Computed values

amorphous In-Ga-Zn oxide (In:Ga:Zn = 1:4:1), O atom (bonded to 1 In and 3 Ga; 2.94 Å from the defect) at an O vacancy holding one H (charge -1; as H on metal; the missing O was bonded to 1 In and 2 Ga; nearest metals In at 1.8 Å, Ga at 1.8 Å, Ga at 2.4 Å, Ga at 3.2 Å and Ga at 3.3 Å) by r2SCAN (remark: not checked against measurements; a learned potential made the glass; metals trap two of the electrons, and in HSE06 such forms are almost never as stable as charge +1; without the cell's charged background, about 0.2 eV higher per unit of positive charge; with the core hole its sign may differ) => initial-state O 1s core-level binding energy shift relative to the O average in the defect-free film -0.11 eV, change in the atom's initial-state O 1s binding energy on introducing the defect -0.09 eV
tungsten diffusion along the CSL heterointerface of Mo(110) and β-phase Si3N4(0001), 15:2 heterointerface supercell, azimuthal angle 19.5°, misfit strain of 3.6% and 1.5% accommodated in Si3N4 by RPBE (remark: the same calculation in r2SCAN missed its lab check; an idealized interface) => ΔE_sub of W relative to the most stable W state there 0.00 eV, energy difference between the substitutional W–vacancy pair on Mo sites and the most stable state of W there 0.80 eV, E(W interstitial or interstitialcy) − E(most stable W state there) 1.04 eV